First-principles data

ordered Sc0.5In0.5N (R-3m) by PET-MAD-S 1.6+D3(BJ) (machine-learned potential) (remark: without LO-TO splitting) => maximum zone-center phonon frequency (no LO-TO splitting) 617 1/cm